## Ge6 Ni1 Y2 (space group Amm2, no. 38)
r2SCAN, for the best-conducting or the mean polarisation results
remark: above a zero of ε1 at 0.79 eV that is too damped to count
lowest plasmon energy for the most conductive or the average polarisation: 16.06 eV